First-principles data

formula & symmetry & case & method & remark & Seebeck coefficient at 300 K and a carrier concentration of 1e+18 cm⁻³ [μV/K] & Seebeck coefficient at 300 K and a carrier concentration of 1e+19 cm⁻³ [μV/K] & Seebeck coefficient at 300 K and a carrier concentration of 1e+20 cm⁻³ [μV/K] & Seebeck coefficient at 300 K and a carrier concentration of 1e+21 cm⁻³ [μV/K] \\
\hline
cubic SrPd$_3$O$_4$ & Pm$\bar{3}$n, cubic & CB electrons & r2SCAN+SOC & The undoped crystal's own electrons and holes change the coefficient by 10 μV/K or more up to 10²⁰ per cm³ at 300 K, up to 10²¹ at 600 K and up to 10²¹ at 900 K, and the second set's often at heavier doping and lower temperature too. Those values, of which some even have their sign reversed, hang on the overlap, and on giving electrons and holes the same relaxation time. r2SCAN can close a real gap & -12 & -14 & -36 & -55 \\